A neutral Cr-on-Mg antisite in Mg2Cr3GaS8 (R-3m) (28-atom cell) was studied in HSE (remark: not the ground state; doubtful), where its calculated largest Eg near the Fermi energy equals 0.285 eV.

the BaTaRhO6(11-20) surface (P312) (10.5 Å thick film) was studied in r²SCAN, where its γ_surf equals 0.63 J/m2.

The point defect Cu_Ag⁰ (site 1 of 3) in AgCu2 (Cm) (36-atom supercell) was studied in r2SCAN+D3(BJ), where its N(E) within ~0.4 eV of EF equals 0.282 states/eV per atom.

The point defect Al_Ga in Sc4Ru2GaSn (R-3m) (site fraction 1/4) was studied in OFR2, where its N(E) within ~0.4 eV of EF equals 0.508 states/eV per atom.

the CaMgY2(110) surface (P4/mmm) (7.9 Å thick film) was studied in MACE-MPA-0 (machine-learned potential), where its γ_surf equals 0.68 J/m2.

Within r²SCAN, the point defect V_Zn⁰ in CoZnSnO4 (Imma) (28-atom supercell) is found to have a cell spin magnetic moment of 14 μ_B and a largest atomic spin magnetic moment of 2.849 μ_B.

Within HSE, Cl substituting for S in Li4SSe (P4/mmm) (1 in 4) (remark: doubtful: it includes the strain energy of another functional's geometry) is found to have a substitution energy of 1.76 eV.

Within GGA-PBEsol, the point defect Ge_i⁰ in Y2Ni4SnGe3 (P-4m2) (30-atom cell, μi = μi(pure element)) is found to have a defect formation enthalpy ΔHf of 2.03 eV.

Within PBEsol+SOC, β-Co2P2O7 is found to have a calculated electronic band gap of 0.00 eV.

Within r²SCAN, Li2InSbSe4 (I-4m2) is found to have a N(E) within ~0.2 eV of EF of 0.079 states/eV per atom.

Within r²SCAN, ZrPtGa (P-62m) is found to have a unit-cell edge length a of 7.127 Å, a lattice parameter c of 3.600 Å, a mass per unit volume of 11.20 g/cm³, an average nearest-neighbor distance of 2.690 Å and a mean Ga–neighbor distance (4 nearest neighbors) of 2.631 Å.

GdRu2B2 (Fddd) was studied in PET-OMat-S (machine-learned potential), where its V/N equals 14.6 Å³ per atom.

Experiment gives undoped Sc2Se3 (Fddd) a band gap of 2.13 eV. Within r2SCAN-L, I substituting for Se (site 1 of 2) in Sc2Se3 (C2/m) (1 in 18) is found to have a calculated largest Eg near the Fermi energy of 0.973 eV and a calculated HOMO-LUMO energy gap ΔEHL of 0.000 eV.

Zr5Cu2In (I4/mmm) was studied in r²SCAN, where its V/N equals 19.7 Å³ per atom.

Within r²SCAN, the AgSnMnTe3(100) surface (P21/m) (15.1 Å thick film) is found to have a N(E) within ~0.2 eV of EF of 0.294 states/eV per atom, a spin polarization near the Fermi level of 84.54 % and a largest atomic spin magnetic moment of 4.071 μ_B.

A neutral N interstitial in Hf3B2Bi (P63/mmc) (36-atom cell, from the pure elements) was studied in LDA (remark: doubtful: it includes the strain energy of another functional's geometry), where its defect formation enthalpy ΔHf equals -1.81 eV.

LaScO2S (Cmcm) was studied in GGA-PBEsol, where its V/N equals 16.7 Å³ per atom.

Ta3Ir2PdGaAlIn (Pm) was studied in PET-OMAD-S (machine-learned potential), where its V/N equals 15.9 Å³ per atom.

Within r2SCAN+rVV10+SOC, the point defect V_As⁰ (site 5 of 5) in InGa6As5Sb2 (Imm2) (28-atom cell, μi = μi(pure element)) is found to have a defect formation enthalpy ΔHf of 3.22 eV.

Within HSE, Hf3CuGa3 (C2/m) is found to have a N(E) within ~0.4 eV of EF of 0.442 states/eV per atom.

YZr3Cu2 (P4mm) was studied in GGA-PBEsol, where its V/N equals 19.7 Å³ per atom.

the CaCu2As2(11-20) surface (P-3m1) (4.0 Å thick film) was studied in GGA-PBEsol, where its γ_surf equals 0.72 J/m2.

Within GGA-PBEsol, the (10-10) surface of CaMg2S3 (P-3m1) (9.8 Å film) is found to have a γ_surf of 1.37 J/m2.

the VCr(010) surface (Cmmm) (8.3 Å thick film) was studied in GGA-PBEsol, where its N(E) within ~0.2 eV of EF equals 0.989 states/eV per atom.

Within optB88-vdW, Sc4HfN4 (R-3m) is found to have a N(E) within ~0.2 eV of EF of 0.338 states/eV per atom.

the Ti4InSiC2(11-20) surface (P-6m2) (6.1 Å thick film) was studied in r²SCAN, where its N(E) within ~0.2 eV of EF equals 0.620 states/eV per atom.

Within PET-OMAD-S (machine-learned potential), the point defect V_B⁰ in Cr5B2Ge (I4/mcm) (32-atom cell, μi = μi(pure element)) is found to have a defect formation enthalpy ΔHf of 2.20 eV.

Ti4IrCu (P4/mmm) was studied in HSE03, where its calculated electronic band gap equals 0.00 eV.

NbWSi3C5 (P3m1) was studied in rMS-RPBEl, where its N(E) within ~0.4 eV of EF equals 0.293 states/eV per atom.

The point defect Sc_Ag⁰ in La2ScAg (P4mm) (32-atom supercell) was studied in GGA-PBEsol, where its N(E) within ~0.4 eV of EF equals 1.367 states/eV per atom.

Within r²SCAN, Nb5S2 (I4/mmm) is found to have a unit-cell edge length a of 3.320 Å and a lattice parameter c of 22.27 Å.

Within PET-OMat-S (machine-learned potential), RuCo4Al4Si (Amm2) is found to have a V/N of 11.8 Å³ per atom.